Crystal; Space group; Case; Method; Remark; Result
amorphous In-Ga-O with In:Ga = 1:2; -; O atom (bonded to 3 Ga at 1.85 to 1.91 Å), no defects, quench #4; LAK on r2SCAN geometries; "such values missed their lab check; a learned potential made the glass"; quadrupole coupling C_Q of ¹⁷O 4.97 MHz
a-InGaZnO (In:Ga:Zn = 1:1:4); -; "Ga atom (bonded to 4 O; 3.08 Å from the defect) at an O vacancy holding two H (charge 0; as two H on metals; the missing O was bonded to 2 In and 2 Zn; nearest metals In at 2.0 Å, Zn at 2.1 Å, Zn at 2.2 Å, In at 2.9 Å and Ga at 3.1 Å)"; LAK on r2SCAN geometries; "such values missed their lab check; a learned potential made the glass"; quadrupole coupling C_Q of ⁷¹Ga 20.1 MHz
interstitially incorporated Au in amorphous HfSiO4; -; defect charge -1, EF at mid-gap, mean over cells (lowest-energy site in each); PBEsol on r2SCAN geometries; "not checked against measurements; a learned potential made the glass"; "solution energy (against bulk Au) 2.33 eV; solution energy (against a free Au atom) -1.40 eV"
hydroxylated MgO(111) surface with 13.1 bridging OH groups per nm²; -; "F atom (in F5W; bonded to W; accepting 2 H bonds from O; one of 5 alike) of reacted WF6 (split into F5OW (with O from the slab, with no bond to the surface) and F (on Mg)), surface coverage 1.09 nm⁻²"; r2SCAN on r2SCAN+rVV10 geometries; other products may be lower; "Bader charge of F (ground state) -0.68 e; Bader charge of F (with the core hole, counting its charge) 0.01 e; adsorbate's gain of Bader electrons with the core hole (which overstates the charge transfer) 0.15; range of the initial-state F 1s shifts over the like atoms (highest less lowest) 0.42 eV"
amorphous In-Ga oxide (In:Ga = 2:1); -; Ga atom (bonded to 5 O at 1.88 to 2.05 Å), defect-free, quenched sample 7; LAK on r2SCAN geometries; "such values missed their lab check; a learned potential made the glass"; quadrupole coupling C_Q of ⁷¹Ga -13.6 MHz
the reaction SiHI* → SiI* + H* on Co/Si-terminated CoSi2(110); -; -; rev-vdW-DF2; -; "Si-H distance in the transition state (breaking bond) 2.24 Å; magnitude of the transition state's imaginary frequency (rigid slab) 317 cm-1; net Bader charge on the adsorbate in the transition state 0.09 e; zero-point correction to the forward barrier -0.04 eV"
amorphous SiOₓ with x = 1.75 (modelled as Si40O70); -; reaction Si-Si + HCl → Si-Cl + H-Si of one molecule with one Si-Si bond, mean over 3 typical bonds; r2SCAN+rVV10; "this method missed its lab check on reaction energies; the glass is a bond-switching model; many such bonds gave no path"; reaction energy (from the free gas and the empty glass, negative if favourable) 0.19 eV
SiH(CH3)3(a) → SiH(CH3)2(a) + CH3(a) on bromine-precovered molybdenum (110) at 5.3 Br nm⁻²; -; in-plane cell area 1.12 nm²; rev-vdW-DF2; "this method missed its lab check on clean surfaces' barriers; the layer rearranges into a higher form than its reference, and a lower one may exist; only an estimate, as no saddle converged; it binds differently on the clean surface"; energy of the transition state less that on the clean surface, both relative to the gas -0.05 eV
dimolybdenum carbide; Pbcn, No. 60; Mg solute, chemical potentials bounded by the elemental phases or spontaneous vacancy formation, competing compounds not considered; optB86b-vdW on r2SCAN geometries; not checked against measurements; "equilibrium activation energy of diffusion as an interstitial, from its most stable site (Mo-rich) 5.57 eV; equilibrium activation energy of diffusion as an interstitial, from its most stable site (C-rich) 5.85 eV"
dissociative step H2* → 2 H* on the Ru(0001) slab precovered to 1.9 Me-amd nm⁻²; -; 1.59 nm² cell, Me-amd: N,N'-dimethylacetamidinate; harmonic transition-state theory on rev-vdW-DF2; this method missed its lab check on clean surfaces' barriers; "log10 of the forward rate constant in s⁻¹ (200 °C) 12.0; log10 of the forward rate constant in s⁻¹ (300 °C) 12.2; log10 of the forward rate constant in s⁻¹ (400 °C) 12.3; log10 of the backward rate constant in s⁻¹ (300 °C, per site at unit coverages) 8.0; log10 of the reaction probability per collision from the gas (300 °C, if the layer doesn't block it) 0.0"
nitrogen-vacancy–fluorine complex near the interface of SiO2-capped GaN(1-100); -; 0.5 angstroms inside the GaN from interface 1; HSE06; "one site in one model; the defect moves or rebonds away from this site; includes a wider rearrangement of the stack; not checked against measurements"; "binding energy (positive if bound) relative to interstitial F 5.2 Å into the GaN (Fermi level at the VBM of GaN) 3.49 eV; binding energy (positive if bound) relative to interstitial F 5.2 Å into the GaN (Fermi level at mid-gap of GaN) 3.49 eV"
SiH2Cl2 over fluorinated m-ZrO2(001) (7.5 F_br per nm²); -; coverage 0.93 per nm², reacted: split into SiH2Cl (on O and Zr) and Cl (on Zr), 1 Si-Cl bond opened; RPBE-D3//r2SCAN+rVV10; "not checked against measurements; other products may be lower"; reactive adsorption energy from the gas (negative if exothermic) -1.18 eV